[HSE06] cesium potassium palladium fluoride CsK2PdF5 (space group P4/mbm): volume = 19.3 Å³ per atom